{"formula": "BAs:Mg (F-43m, [Mg] = 2.3×10²¹ cm⁻³, 6.25% of the B sublattice)", "case": "periodically repeated neutral dopants, lattice constants fixed at the undoped r2SCAN values, no SOC", "xc": "HSE06 on r2SCAN geometries", "remark": "not checked against measurements", "Bloch spectral weight of the unfolded band at the Fermi level EF [%]": 55, "proportion of the band's wavefunction weight on Mg sites at E = EF [%]": 3.5, "contribution of the replaced host atom to the band at the Fermi surface before doping [%]": 2.8}
{"formula": "SiGe (F-43m) with Zn on 3.12% of the Si sites (7.3×10²⁰ cm⁻³)", "case": "ordered alloy, periodic array of neutral dopants, at the undoped r2SCAN lattice, no spin-orbit coupling", "xc": "LAK on r2SCAN geometries", "remark": "not checked against measurements; the band is ill-defined at some k-points", "Bloch spectral weight of the unfolded band at the Fermi level EF [%]": 59, "proportion of the band's wavefunction weight on Zn sites at E = EF [%]": 10, "contribution of the replaced host atom to the band at the Fermi surface before doping [%]": 1.3}